DFT results

Within r²SCAN, Zr5Sb4 (P63/mcm) (r2SCAN structure) is found to have an areal ballistic conductance for transport normal to the (0001) plane of 0.501 ×10¹⁵ S/m², an areal ballistic conductance for transport normal to the (10-10) plane of 0.313 ×10¹⁵ S/m², an areal ballistic conductance for transport normal to the (11-20) plane of 0.317 ×10¹⁵ S/m² and an areal ballistic conductance for transport normal to the (10-11) plane of 0.456 ×10¹⁵ S/m².
Within r2SCAN+rVV10//rev-vdW-DF2, cleavage of boron from surface-bound BBB, with B2 and B both staying adsorbed, on θ-CuAl2(001) terminated by aluminum (remark: not checked against measurements) is found to have a ΔE_r (each adsorbed species calculated separately) of 0.29 eV.